Simulation summary

According to DFT (PBEsol), a neutral O vacancy (site 2 of 2) in lithium orthogermanate (Li4GeO4) (space group Cmcm) (supercell size: 36 atoms, reference: pure elements) has a formation energy of 4.59 eV.

According to vdW-DF-cx, a neutral Te vacancy (site 5 of 7) in Ge2Sb4SeTe7 (space group P1) (supercell size: 28 atoms, reference: pure elements) (remark: doubtful: it includes the strain energy of another functional's geometry) has a formation energy of 1.47 eV.

According to DFT (PBE), a neutral Cd interstitial in cubic RbCdF3 (space group Pm-3m) (40-atom cell, from the pure elements) (remark: doubtful: it includes the strain energy of another functional's geometry) has a formation energy of 3.44 eV.

At the r2SCAN meta-GGA level, the neutral Ge self-interstitial in alpha-quartz germania (27-atom host supercell, Ge-rich regime) (remark: doubtful: it includes the strain energy of another functional's geometry) shows a formation energy of 3.53 eV.

According to DFT (PBE), a neutral Ti vacancy (site 2 of 2) in Ti2TaNbC4 (space group P2/m) (supercell size: 32 atoms, reference: pure elements) has a formation energy of 6.34 eV.

At the DFT (PBE) level, a neutral Ga vacancy (site 6 of 6) in Ga3PAs2 (space group P3m1) (36-atom cell, from the pure elements) shows a formation energy of 3.15 eV.

According to DFT (PBEsol), a neutral In vacancy in ordered In0.5Ga0.5N (space group P-4m2) (supercell size: 32 atoms, reference: pure elements) has a formation energy of 6.01 eV.

At the r2SCAN meta-GGA level, a neutral Ru vacancy in RuB2 (space group Pmmn) (24-atom cell, Ru-rich) shows a formation energy of 4.29 eV.

According to rev-vdW-DF2, a neutral Ge-on-C antisite (site 3 of 4) in Si5C4Ge (space group Cm) (30-atom cell, from the pure elements) (remark: doubtful: it includes the strain energy of another functional's geometry) has a formation energy of 3.37 eV.

At the WC level, a neutral Si vacancy in β-silicon nitride (28-atom host supercell, Si-rich regime) (remark: doubtful: it includes the strain energy of another functional's geometry) shows a formation energy of 11.57 eV.

At the DFT-LDA level, a neutral S vacancy (site 1 of 3) in ordered WS1.5Se0.5 (space group P3m1) (supercell size: 24 atoms, reference: pure elements) (remark: doubtful: it includes the strain energy of another functional's geometry) shows a formation energy of 3.69 eV.

At the SevenNet-0 (machine-learned potential) level, a neutral Ti vacancy (site 2 of 2) in NbTi3O8 (space group Cmmm) (supercell size: 24 atoms, reference: pure elements) shows a formation energy of 8.80 eV.

According to PET-OMat-S+D3(BJ) (machine-learned potential), a neutral Ga vacancy in In3GaSe2S2 (space group R3m) (under +2.4% of biaxial strain in the (0001) plane (on the ordered crystal's own axes), 32-atom cell, from the pure elements) has a formation energy of 1.99 eV.

At the DFT (PBE) level, the neutral Te self-interstitial in hexagonal manganese telluride (36-atom host supercell, Mn-rich regime) shows a formation energy of 3.26 eV.

At the DFT (PBE) level, a neutral In-on-Ga antisite defect (site 1 of 2) in ordered In0.4Ga0.6Sb (space group C2) (supercell size: 30 atoms, reference: pure elements) shows a formation energy of 0.14 eV.

According to PET-OMat-S (machine-learned potential), a neutral Ru vacancy (site 4 of 5) in Ru5Pt3 (space group Pmm2) (32-atom host supercell, Pt-rich regime) has a formation energy of 1.79 eV.

At the RPBE level, a neutral Au-on-Ag antisite defect in AgAuO (space group Cmme) (supercell size: 24 atoms, reference: pure elements) (remark: doubtful: it includes the strain energy of another functional's geometry) shows a formation energy of 0.46 eV.

At the PET-OMat-S (machine-learned potential) level, a neutral Pt vacancy (site 2 of 3) in IrPt7 (space group Cmmm) (32-atom cell, Pt-rich) shows a formation energy of 0.73 eV.

According to DFT-LDA, a neutral H interstitial in InBP2 (space group R3m) (28-atom cell, from the pure elements) (remark: doubtful: it includes the strain energy of another functional's geometry) has a formation energy of -0.59 eV.

At the DFT (PBE) level, a neutral O interstitial in molybdenum mononitride (MoN) (space group P6_3/mmc) (32-atom host supercell, N-rich regime) shows a formation energy of 2.72 eV.

According to DFT (PBEsol), a neutral Sb-on-Te antisite defect in SbTe2 (space group P-3m1) (27-atom host supercell, Te-rich regime) (remark: doubtful) has a formation energy of 0.33 eV.

According to r²SCAN+rVV10, a neutral Se vacancy (next to 3 Ta) in TaWSe4 (space group P-6m2) (supercell size: 24 atoms, reference: pure elements) (remark: doubtful: it includes the strain energy of another functional's geometry) has a formation energy of 2.82 eV.

According to SevenNet-0+D3(BJ) (machine-learned potential), a neutral As vacancy (next to 4 Al) in In3Al2P3As2 (space group Cm) (30-atom cell, from the pure elements) has a formation energy of 3.63 eV.

According to DFT (PBE), a neutral C vacancy (site 5 of 5) in Al4HfZrC5 (space group R3m) (supercell size: 33 atoms, reference: pure elements) (remark: doubtful: it includes the strain energy of another functional's geometry) has a formation energy of 0.39 eV.

According to r2SCAN meta-GGA, a neutral Hf vacancy in rock-salt HfN (space group Fm-3m) (32-atom cell, N-rich) (remark: doubtful: it includes the strain energy of another functional's geometry) has a formation energy of -2.35 eV.

According to modified Tersoff (force field), the neutral vacancy in diamond cubic silicon (supercell size: 32 atoms, reference: pure elements) has a formation energy of 2.82 eV. Measurements on Si (Fd-3m) find a vacancy formation energy of 3.6 eV (error 0.2 eV).

According to DFT-LDA, a neutral Zn vacancy in CdZnTe2 (space group R3m) (28-atom cell, from the pure elements) (remark: doubtful: it includes the strain energy of another functional's geometry) has a formation energy of 2.27 eV.

According to DFT (PBE), a neutral Si vacancy (site 6 of 10) in SnPbSi10Ge12 (space group P1) (supercell size: 24 atoms, reference: pure elements) has a formation energy of 2.06 eV.

According to DFT (PBEsol), a neutral Co vacancy in Co3Fe (space group Pm-3m) (32-atom cell, Co-rich) has a formation energy of 1.95 eV.

According to r2SCAN meta-GGA, a neutral In-on-As antisite defect (next to 4 In) in In2GaAlAs4 (space group R3m) (supercell size: 32 atoms, reference: pure elements) (remark: doubtful) has a formation energy of 2.11 eV.

According to MACE-MPA-0 (machine-learned potential), a neutral Co vacancy in LuYCo4 (space group F-43m) (supercell size: 24 atoms, reference: pure elements) has a formation energy of 1.70 eV.

According to r2SCAN meta-GGA, a neutral vanadium vacancy in Cr2VO4 (space group Fd-3m) (supercell size: 28 atoms, reference: pure elements) (remark: doubtful: it includes the strain energy of another functional's geometry) has a formation energy of 0.33 eV.